Task: estimate the r2SCAN+rVV10 result for single Ir atom on freestanding monolayer 1H-WSe$_{2}$ with a V_W defect (transition-state structure for through-plane migration across the sheet).
Answer: height above the sheet's mid-plane 2.12 Å, Bader charge of Ir 0.03 e, Hirshfeld moment of Ir 0.50 μB, net spin moment 3 μB, shortest Ir-Se distance 2.29 Å and deformation energy of the sheet 0.79 eV

Task: estimate the ωB97M-V//ωB97X-D3(BJ) result for gaseous Ir(NMe2)⁻ (anion of: (dimethylamido)iridium).
Answer: ground-state spin multiplicity 2

Q: What does HISS give for a Si dangling bond (backed by three Si) with added H near the interface of Si2N2O on Si(001) (1.0 Å into the Si from interface 2) (remark: one site in one model; a lower structure may be missing; the same calculation in HSE06 missed its lab check)?
A: The passivation reaction energy (negative if exothermic) exchanging atoms with H2 molecules (Fermi level at mid-gap of Si) is -1.10 eV.

Q: What does transition-state theory on r2SCAN+rVV10 give for the reaction Si-H + H2 → Si-H + H2 of one molecule with one Si-H bond in hydrogenated amorphous silicon, with 10% H (modelled as H12Si108) (at one 1.5 Å bond picked for a low transition state, with the attacked Si bonded to 1 H and 3 Si, and the leaving H to 1 Si) (remark: not checked against measurements; a learned potential made the glass; other bonds change too; may be several orders of magnitude too high; the highest of 2 saddles; a higher saddle may lie on the way; no tunnelling or back reaction)?
A: The log10 of the rate constant in s⁻¹ (once the molecule is beside the bond, 25 °C) is 1.8.

Task: estimate the r2SCAN+rVV10//rev-vdW-DF2 result for AlCl₃ surface species on an Al₃Ti(110) slab with aluminum termination (remark: the same calculation in rev-vdW-DF2 missed its lab check).
Answer: adsorption energy (negative if bound) -2.14 eV and formation energy (against Al(s), HCl(g) and H2(g)) -5.27 eV

Q: What does ωB97X-D3(BJ) give for the gas-phase ligand exchange Ti(CH3)Cl3 + AlH3 → TiHCl3 + AlH2(CH3)?
A: The Ti-H distance (new bond in the first product) is 1.65 Å, the Ti-H Mayer bond order (new bond in the first product) is 0.97, the Hirshfeld charge on the Ti in the first product is 0.44 e, the Al-C distance (new bond in the second product) is 1.95 Å, the Al-C Mayer bond order (new bond in the second product) is 1.07 and the Hirshfeld charge on the Al in the second product is 0.52 e.

Task: estimate the r2SCAN on r2SCAN+rVV10 geometries result for reacted CF3COOH (inserted into a surface Si-Si bond) on Si(100)-(2×1), with one H on each dimer atom (coverage 0.85 per nm²) (remark: other products may be lower).
Answer: shift of the vacuum level by the adsorbate (relative to the adsorbate-free surface) 0.13 eV

Q: What does r2SCAN with spin–orbit coupling give for L12 ZrIr$_{3}$ (space group Pm$\bar{3}$m, No. 221) (crystal structure from r2SCAN)?
A: The mean Fermi velocity is 5.71 ×10⁵ m/s.

Task: estimate the HSE06 on r2SCAN geometries result for a Zn atom (bonded to 4 O; 3.91 Å from the defect) at interstitial H (charge -1; as H on metal; nearest metals Ga at 1.6 Å, Zn at 2.0 Å, Zn at 2.8 Å, Zn at 2.9 Å and Zn at 3.1 Å) in a-Ga-Zn-O (cation ratio Ga:Zn = 1:5) (remark: such values missed their lab check; a learned potential made the glass; usually not the lowest form at this charge; includes a lasting rearrangement of the glass).
Answer: quadrupole coupling C_Q of ⁶⁷Zn 24.6 MHz

Q: What does transition-state theory on rev-vdW-DF2//r2SCAN+rVV10 give for tetrakis(dimethylamido)titanium adsorbed on a full inhibitor layer of butanethiol (bound by BuSH + OH* → C4H9S* + H2O; 2.7 per nm²), less one molecule per cell, on a-TiO$_{2}$ with a surface OH coverage of 4.1 per nm² (surface cell area 1.46 nm²) (remark: not checked against measurements; one patch of a glass that a learned potential made; with estimated vibrations)?
A: The Arrhenius activation energy of molecular desorption (250 °C) is 1.29 eV, the log10 of the rate constant of molecular desorption in s⁻¹ (150 °C) is 5.3, the log10 of the rate constant of molecular desorption in s⁻¹ (250 °C) is 8.2 and the log10 of the rate constant of molecular desorption in s⁻¹ (350 °C) is 10.2.

Task: estimate the r2SCAN+rVV10 result for the (11$\bar{2}$0)-plane 180° domain wall of wz-Al$_{0.500}$Mg$_{0.250}$Zr$_{0.250}$N (armchair domain wall, single random-alloy snapshot (240 sites)).
Answer: lattice constant a (of a single domain) 3.330 Å and lattice constant c (of a single domain) 4.988 Å

Q: What does ωB97M-V//ωB97X-D3(BJ) give for the gas-phase dissociation Mo(NtBu)2(NH2)2⁺ → Mo(NtBu)(NH2)2 + NtBu⁺ (rearranged) (remark: not checked against measurements; a ground state's spin is unsure)?
A: The dissociation energy at 0 K is 3.23 eV.

Task: estimate the B3LYP-D4/C-PCM result for Si–Si bond cleavage by HF in water at the (100)-like SiH$_{2}$-Si edge site of the H-terminated Si10 cage cluster (extra explicit H2O: 3, etchant: 1 mol/L, pathway: direct, no adduct) (remark: this method missed its lab check).
Answer: Gibbs energy rise at 25 °C (between the two points that set ωB97M-V's barrier) 131.4 kJ/mol

Q: What does ωB97M-V//PBE0-D3(BJ) give for the gas-phase reaction Ag(OEt) → AgH + MeCHO (remark: not checked against measurements)?
A: The reaction enthalpy at 298 K is 22.5 kJ/mol, the Gibbs energy of reaction at 298 K and 1 bar is -19 kJ/mol, the Gibbs energy of reaction at 500 K and 1 bar is -48 kJ/mol and the Gibbs energy of reaction at 700 K and 1 bar is -77 kJ/mol.

Q: What does LDA give for wz-ZnO with a cation-site Mg concentration of 50% ((0001) epitaxial film, biaxial strain of -1%, alloy modelled by one Zn$_{24}$Mg$_{24}$O$_{48}$ SQS, spatially uniform P reversal passing through hexagonal BN-like layers)?
A: The spontaneous polarization (half the charge switched along c) is 87.4 μC/cm².

Q: What does HSE06 on r2SCAN geometries give for an O atom (bonded to 1 In, 1 Ga and 2 Zn; 3.83 Å from the defect) at an O vacancy holding one H (charge -1; as H on metal; the missing O was bonded to 3 In and 1 Zn; nearest metals In at 1.7 Å, Zn at 2.0 Å, In at 2.5 Å, In at 2.7 Å and In at 2.8 Å) in underdense amorphous InGaZnO$_{4}$ of density 5.53 g/cm³ (remark: such values missed their lab check; a learned potential made the glass; it may ionize in a larger cell; metals trap two of the electrons, and in HSE06 such forms are almost never as stable as charge +1)?
A: The quadrupole coupling C_Q of ¹⁷O is 2.38 MHz.